With rev-vdW-DF2, we obtain for the band of the torsion of OH bonded to Si (mixed with the Hf-C stretch of CH3 bonded to Hf; one mode per cell) at the reacting site after the step O-H* + HfCp2Me2 → O-Hf(C5H5)2Me* + CH4 on α-cristobalite SiO2(101) with 4.9 single silanols per nm² (1.6 nm² cell) (remark: such values missed their lab check in r2SCAN+rVV10; the product may have lower forms) a wave number (harmonic) of 440 cm⁻¹.